Calculated properties

Al-substituted polar orthorhombic ZrO2 with Al on 6.25% of cation sites and 1.56% of the O sites vacant to compensate it, (111)-oriented film, ε = 0% (biaxial), one Zr30Al2O63 special quasirandom structure, monodomain, x1 along the long cell axis, x3 along P referenced to fluorite
functional: DFT (LDA)
remark: not checked against measurements
elastic stiffness C44: 68 GPa
elastic stiffness C55: 52 GPa
elastic stiffness C66: 100 GPa

Ba-substituted polar orthorhombic HfO2 with Ba on 3.12% of cation sites and 1.56% of the O sites vacant to compensate it, (001)-oriented film, ε = -2% (biaxial), one Hf31BaO63 special quasirandom structure, monodomain, x1 along the long cell axis, x3 along P referenced to fluorite
functional: r2SCAN+rVV10
remark: not checked against measurements
elastic stiffness C44: 100 GPa
elastic stiffness C55: 103 GPa
elastic stiffness C66: 144 GPa